{"formula": "NaLi2AlH6", "sg": "R3", "xc": "r2SCAN", "VB1–VB2 splitting [eV]": 0.06}
{"formula": "Sm3Re2O9", "sg": "P-1", "xc": "r2SCAN", "VB1–VB2 splitting [eV]": 0.90}
{"formula": "promethium oxide (Pm2O3)", "sg": "Ia-3", "xc": "r2SCAN", "VB1–VB2 splitting [eV]": 0.00}
{"formula": "C7H5NO5Sr", "sg": "P-1", "xc": "r²SCAN+rVV10", "VB1–VB2 splitting [eV]": 0.00}
{"formula": "LiPrS2O8", "sg": "P21/c", "xc": "r2SCAN", "VB1–VB2 splitting [eV]": 0.00}
{"formula": "ZnLi6F8", "sg": "Fm-3m", "xc": "r2SCAN", "VB1–VB2 splitting [eV]": 0.00}
{"formula": "Rb2NaTl3Cl6", "sg": "C2/m", "xc": "r²SCAN+rVV10", "VB1–VB2 splitting [eV]": 0.00}
{"formula": "C10H15N3O8", "sg": "P1", "xc": "r²SCAN+rVV10", "VB1–VB2 splitting [eV]": 0.04}